* free-standing (101) slab of tetragonal (P42/nmc) Hf<sub>0.5</sub>Zr<sub>0.5</sub>O<sub>2</sub> with 5 cation layers, indexed on a 3.6 × 3.6 × 5.2 Å cell, Hf and Zr in alternate planes, in-plane lattice relaxed, with areas as cut, bare: r2SCAN on r2SCAN+rVV10 geometries (remark: not checked against measurements) surface energy per unit area (mean of both faces) 1.15 J/m2, E − E(bulk monoclinic P21/c) 436.4 meV per cation, parent bulk phase energy with the monoclinic (P21/c) bulk set to zero 114.1 meV per cation, magnitude of the vacuum-level step across the film 0.14 eV
* a free-standing (100) film of 4 cation layers cut from polar orthorhombic (Pca21) ZrO2, polar axis c, with 2 H2O taken up on each face per 26 Å² cell: r2SCAN+rVV10 (remark: this method missed its lab check) surface energy per unit area (mean of both faces, relative to the crystal and free H2O at 0 K) -0.09 J/m2, integral adsorption energy per H<sub>2</sub>O, starting from the uncovered film (negative for exothermic uptake) -1.790 eV
* freestanding HfO<sub>2</sub> membrane with (100) faces and 4 cation layers, derived from the antipolar orthorhombic Pbca polymorph, pristine surface, indexed using lattice parameters 10.0, 5.2 and 5.0 Å: r2SCAN on r2SCAN+rVV10 geometries (remark: not checked against measurements; it may have no barrier to the lower form; only metastable) surface energy per unit area (mean of both faces) 2.11 J/m2, E − E(bulk monoclinic P21/c) 908.7 meV per cation, magnitude of the vacuum-level step across the film 0.00 eV